[r²SCAN] Pt5HgP (P4/mmm, #123): shear modulus μ = 57 GPa, elastic modulus = 158 GPa
[r2SCAN+rVV10] wurtzite CdTe: shear modulus μ = 13 GPa, elastic modulus = 36 GPa [expt.: CdTe (F-43m): shear modulus 14 GPa (polycrystal, 298 K), Young's modulus 38.4 GPa]
[r²SCAN] MgZr3N4 (I4/mmm): shear modulus μ = 173 GPa, elastic modulus = 419 GPa
[r²SCAN] Ba6Tb2Al4O15 (P2/c): shear modulus μ = 59 GPa, elastic modulus = 149 GPa
[r²SCAN] La3In5O12 (Ia-3d, #230): shear modulus μ = 53 GPa, elastic modulus = 141 GPa
[GGA-PBEsol] Y4BiTe3 (I4/mmm): shear modulus μ = 29 GPa, elastic modulus = 76 GPa
[r²SCAN] SrPtSb (P-6m2, #187): shear modulus μ = 27 GPa, elastic modulus = 72 GPa
[r²SCAN] IrZnIn (Pnma, #62): shear modulus μ = 43 GPa, elastic modulus = 116 GPa